First-principles data

LAK gives a freestanding sheet of BiSbSe2Te an E_vac − E_VBM of 5.76 eV.
PBEsol+SOC gives a freestanding sheet of GaNbS2Se2 (remark: doubtful) an E_vac − E_VBM of 5.46 eV.